DFT results

We ran rev-vdW-DF2 on Ge1 O4 Sn3 in Cm and found that its electron band mass is 0.33 m_e.
We ran r2SCAN+D3(BJ) on Bi6Se2Te7 in C2/m and found that its electron band mass is 0.14 m_e.